Crystal; Symmetry; System; Theory; Remark; Result
ferroelectric orthorhombic zirconia (100) surface; -; 7.9-Å-thick slab; DFT-PBEsol; -; ionization potential (IP) 7.35 eV
dhcp cobalt (0001) surface; #194; 13.9-Å-thick slab; DFT-PBEsol; -; net magnetization 1.63 μB per atom
monoclinic ordered Hf₀.₅Ti₀.₅N; #10; neutral vacant Hf site (site 2 of 2), 24-atom host supercell; DFT-PBEsol; -; density of states within about 0.4 eV of the Fermi energy 0.339 states/eV per atom
tetragonal Hf₂Nb₂C₂PN; #139; neutral N on the P site, 32-atom host supercell; DFT (r2SCAN); -; density of states within about 0.4 eV of the Fermi energy 0.392 states/eV per atom
rock-salt strontium telluride (110) surface; -; 9.4-Å-thick slab; PET-OMat-S (machine-learned potential); -; E_surf 0.54 J m-2
monoclinic barium titanate; #6; neutral Ti on the Ba site, 30-atom supercell, referenced to the pure elements; RPBE; doubtful: it includes the strain energy of another functional's geometry; ΔE_f 2.59 eV
cubic ordered K₀.₂₅Na₀.₇₅I; #221; Te-on-I substitution (next to 6 Na), 1-in-16 replacement; DFT (r2SCAN); doubtful: the run may have ended in a false, metastable or unconverged electronic or spin state; calculated highest occupied to lowest unoccupied eigenvalue gap 0.000 eV
monoclinic ordered Mg₀.₈Zn₀.₂O (100) surface; #12; 12.9-Å-thick slab; DFT (r2SCAN); -; calculated energy gap 0.58 eV
orthorhombic hafnium silicate (010) surface; #65; 13.1-Å-thick slab; DFT-PBE; -; CBM depth below vacuum 5.45 eV
tetragonal ordered Mg₀.₅Cd₀.₂₅Zn₀.₂₅O (110) surface; #99; 11.0-Å-thick slab; DFT-PBEsol; -; ionization potential (IP) 4.69 eV
orthorhombic WGeSi; #72; -; MACE-MPA-0 (machine-learned potential); -; mean atomic volume 14.4 A^3/atom
rhombohedral strontium iridium oxide Sr₂Ir₃O₈; #166; -; DFT-PBEsol; doubtful: the average over energy may be far from the value at the Fermi level itself, and can even change the other way; density of states within about 0.4 eV of the Fermi energy 0.459 states/eV per atom
monoclinic ordered Mg₀.₂Hg₀.₂Zn₀.₆S; #8; -; DFT-PBEsol; -; "unit-cell parameter a 6.739 Å; b 3.891 Å; cell length c 16.20 Å"
diamond cubic Si; Fd-3m; (001) surface, 6.8 Å film, hydrogen-capped; DFT-PBEsol; -; ionization potential (IP) 5.24 eV
rhombohedral hafnium molybdenum carbide Hf₃MoC₄; #166; neutral vacant C site (next to 3 Hf and 3 Mo), 32-atom supercell, referenced to the pure elements; DFT-PBE; doubtful: it includes the strain energy of another functional's geometry; ΔE_f 0.24 eV
ordered In₀.₅Ga₀.₅Se; -; 2D sheet; SevenNet-l3i5 (machine-learned potential); -; average in-plane Young's modulus of the sheet 43.54 N/m